{"formula": "4H-SiC", "case": "F-Si pair (F(C)–Si(C)), minimum-energy configuration at every charge state", "xc": "HSE06 hybrid DFT", "remark": "not checked against measurements", "hydrostatic strain-induced shift in formation energy for charge state q = +1 at ΔV/V = -1.5%, with E_F at the valence band maximum [meV]": 400, "hydrostatic strain-induced shift in formation energy for charge state q = +1 at ΔV/V = +1.5%, with E_F at the valence band maximum [meV]": -394, "change in defect formation energy at -2% biaxial strain in the (001) plane for charge state +1, with the Fermi level at the VBM [meV]": 852, "change in defect formation energy at +2% biaxial strain in the (001) plane for charge state +1, with the Fermi level at the VBM [meV]": -754, "change in defect formation energy at -1% strain under uniaxial stress along [100] for charge state +1, most favorable orientation, Fermi level at the VBM [meV]": 53, "change in defect formation energy at +1% strain under uniaxial stress along [100] for charge state +1, most favorable orientation, Fermi level at the VBM [meV]": -232}
{"formula": "corundum (Al2O3)", "case": "La-vacancy pair (La(Al)–V(O)), minimum-energy configuration at every charge state", "xc": "HSE06 hybrid DFT", "remark": "not checked against measurements", "hydrostatic strain-induced shift in formation energy for charge state q = +2 at ΔV/V = -1.5%, with E_F at the valence band maximum [meV]": 373, "hydrostatic strain-induced shift in formation energy for charge state q = +2 at ΔV/V = +1.5%, with E_F at the valence band maximum [meV]": -375, "change in defect formation energy at -2% biaxial strain in the (001) plane for charge state +2, with the Fermi level at the VBM [meV]": 597, "change in defect formation energy at +2% biaxial strain in the (001) plane for charge state +2, with the Fermi level at the VBM [meV]": -314, "change in defect formation energy at -1% strain under uniaxial stress along [100] for charge state +2, most favorable orientation, Fermi level at the VBM [meV]": 90, "change in defect formation energy at +1% strain under uniaxial stress along [100] for charge state +2, most favorable orientation, Fermi level at the VBM [meV]": -72}
{"formula": "monoclinic HfO2", "sg": "P21/c", "case": "Nb-H pair (Nb(Hf)–H(i)), minimum-energy configuration at every charge state", "xc": "HSE06 hybrid DFT", "remark": "the supercell may bias an open shell's anisotropy; not checked against measurements", "hydrostatic strain-induced shift in formation energy for charge state q = -1 at ΔV/V = -1.5%, with E_F at the valence band maximum [meV]": 32, "hydrostatic strain-induced shift in formation energy for charge state q = -1 at ΔV/V = +1.5%, with E_F at the valence band maximum [meV]": -8, "change in defect formation energy at -2% biaxial strain in the (001) plane for charge state -1, with the Fermi level at the VBM [meV]": 254, "change in defect formation energy at +2% biaxial strain in the (001) plane for charge state -1, with the Fermi level at the VBM [meV]": -197, "strain-induced shift in formation energy for charge state q = -1 with E_F at the valence band maximum, uniaxial stress along [100], ε = -1% [meV]": 60, "strain-induced shift in formation energy for charge state q = -1 with E_F at the valence band maximum, uniaxial stress along [100], ε = +1% [meV]": -62}
{"formula": "rutile GeO2", "case": "Ir-for-Ge substitution (Ir(Ge)), minimum-energy configuration at every charge state", "xc": "HSE06 hybrid DFT", "remark": "not checked against measurements", "hydrostatic strain-induced shift in formation energy for charge state q = -1 at ΔV/V = -1.5%, with E_F at the valence band maximum [meV]": 156, "hydrostatic strain-induced shift in formation energy for charge state q = -1 at ΔV/V = +1.5%, with E_F at the valence band maximum [meV]": -145, "change in defect formation energy at -2% biaxial strain in the (001) plane for charge state -1, with the Fermi level at the VBM [meV]": 212, "change in defect formation energy at +2% biaxial strain in the (001) plane for charge state -1, with the Fermi level at the VBM [meV]": -107, "strain-induced shift in formation energy for charge state q = -1 with E_F at the valence band maximum, uniaxial stress along [100], ε = -1% [meV]": 26, "strain-induced shift in formation energy for charge state q = -1 with E_F at the valence band maximum, uniaxial stress along [100], ε = +1% [meV]": -18}
{"formula": "c-Si", "case": "Au-Li pair (Au(Si)–Li(i)), minimum-energy configuration at every charge state", "xc": "HSE06 hybrid DFT", "remark": "the spin is unsure", "hydrostatic strain-induced shift in formation energy for charge state q = 0 at ΔV/V = -1.5% [meV]": 82, "hydrostatic strain-induced shift in formation energy for charge state q = 0 at ΔV/V = +1.5% [meV]": -81, "formation energy shift for q = 0 under -2% in-plane biaxial strain on (001), energetically preferred orientation [meV]": 19, "formation energy shift for q = 0 under +2% in-plane biaxial strain on (001), energetically preferred orientation [meV]": -209, "strain-induced shift in formation energy for the lowest-energy defect orientation, uniaxial stress along [110], -1% strain, q = 0 [meV]": 0, "strain-induced shift in formation energy for the lowest-energy defect orientation, uniaxial stress along [110], +1% strain, q = 0 [meV]": -88}
{"formula": "cubic GaP", "case": "Mg-Te pair (Mg(Ga)–Te(P)), minimum-energy configuration at every charge state", "xc": "HSE06 hybrid DFT", "remark": "not checked against measurements", "hydrostatic strain-induced shift in formation energy for charge state q = 0 at ΔV/V = -1.5% [meV]": 175, "hydrostatic strain-induced shift in formation energy for charge state q = 0 at ΔV/V = +1.5% [meV]": -171, "formation energy shift for q = 0 under -2% in-plane biaxial strain on (001), energetically preferred orientation [meV]": 257, "formation energy shift for q = 0 under +2% in-plane biaxial strain on (001), energetically preferred orientation [meV]": -270, "strain-induced shift in formation energy for the lowest-energy defect orientation, uniaxial stress along [110], -1% strain, q = 0 [meV]": 54, "strain-induced shift in formation energy for the lowest-energy defect orientation, uniaxial stress along [110], +1% strain, q = 0 [meV]": -75}
{"formula": "monoclinic ZrO2", "sg": "P21/c", "case": "Ti on Zr's site next to Y on Zr's site, in its lowest form at each charge", "xc": "HSE06 hybrid DFT", "remark": "not checked against measurements", "hydrostatic strain-induced shift in formation energy for charge state q = -1 at ΔV/V = -1.5%, with E_F at the valence band maximum [meV]": 45, "hydrostatic strain-induced shift in formation energy for charge state q = -1 at ΔV/V = +1.5%, with E_F at the valence band maximum [meV]": -39, "change in defect formation energy at -2% biaxial strain in the (001) plane for charge state -1, with the Fermi level at the VBM [meV]": 43, "change in defect formation energy at +2% biaxial strain in the (001) plane for charge state -1, with the Fermi level at the VBM [meV]": -42, "strain-induced shift in formation energy for charge state q = -1 with E_F at the valence band maximum, uniaxial stress along [100], ε = -1% [meV]": 43, "strain-induced shift in formation energy for charge state q = -1 with E_F at the valence band maximum, uniaxial stress along [100], ε = +1% [meV]": -42}
{"formula": "bixbyite In2O3", "sg": "Ia-3", "case": "Mo-O pair (Mo(In)–O(i)), minimum-energy configuration at every charge state", "xc": "HSE06 hybrid DFT", "remark": "the supercell may bias an open shell's anisotropy; not checked against measurements", "hydrostatic strain-induced shift in formation energy for charge state q = 0 at ΔV/V = -1.5% [meV]": 26, "hydrostatic strain-induced shift in formation energy for charge state q = 0 at ΔV/V = +1.5% [meV]": -28, "formation energy shift for q = 0 under -2% in-plane biaxial strain on (001), energetically preferred orientation [meV]": 38, "formation energy shift for q = 0 under +2% in-plane biaxial strain on (001), energetically preferred orientation [meV]": -41, "strain-induced shift in formation energy for the lowest-energy defect orientation, uniaxial stress along [110], -1% strain, q = 0 [meV]": -38, "strain-induced shift in formation energy for the lowest-energy defect orientation, uniaxial stress along [110], +1% strain, q = 0 [meV]": -45}
{"formula": "ordered Hf0.5Zr0.5O2", "sg": "Pc", "case": "Ta-vacancy pair (Ta(Hf)–V(O)), ordered phase of the alloy, minimum-energy defect configuration at each q", "xc": "HSE06 hybrid DFT", "remark": "the supercell may bias an open shell's anisotropy; not checked against measurements", "hydrostatic strain-induced shift in formation energy for charge state q = 0 at ΔV/V = -1.5% [meV]": -82, "hydrostatic strain-induced shift in formation energy for charge state q = 0 at ΔV/V = +1.5% [meV]": 74, "ΔE_form (-2% biaxial strain, (001) plane, q = 0) [meV]": -140, "ΔE_form (+2% biaxial strain, (001) plane, q = 0) [meV]": 60, "formation energy relative to the unstrained crystal at -1% strain under [100] uniaxial stress, defect charge 0 [meV]": -25, "formation energy relative to the unstrained crystal at +1% strain under [100] uniaxial stress, defect charge 0 [meV]": 16}
{"formula": "zinc-blende GaAs", "case": "vanadium-for-Ga substitution, minimum-energy configuration at every charge state", "xc": "HSE06 hybrid DFT", "hydrostatic strain-induced shift in formation energy for charge state q = -1 at ΔV/V = -1.5%, with E_F at the valence band maximum [meV]": 32, "formation energy relative to the unstrained crystal at -2% biaxial strain in the (001) plane, most stable orientation, defect charge -1, Fermi energy at the valence band edge [meV]": -71, "change in defect formation energy at -1% strain under uniaxial stress along [110] for charge state -1, most favorable orientation, Fermi level at the VBM [meV]": -62, "change in defect formation energy at +1% strain under uniaxial stress along [110] for charge state -1, most favorable orientation, Fermi level at the VBM [meV]": -78}